- Fe8GaN4 (I4/m): PBEsol+DMFT largest lasting moment of a d shell in the paramagnet 1.526 μB, largest instantaneous moment of a d shell 2.344 μB, mass enhancement of the quasiparticles 2.919
- beta-O5V2: PBEsol+DMFT largest lasting moment of a d shell in the paramagnet 0.021 μB, largest instantaneous moment of a d shell 1.464 μB
- Au2Nb (P6/mmm), ε_biax = +3% in the (0001) plane: PBEsol+DMFT largest lasting moment of a d shell in the paramagnet 0.125 μB, largest instantaneous moment of a d shell 1.779 μB, mass enhancement of the quasiparticles 1.133
- Cl6In2KTi (R3), -2% axial strain in the [1-100] direction: PBEsol+DMFT largest lasting moment of a d shell in the paramagnet 0.990 μB, largest instantaneous moment of a d shell 1.387 μB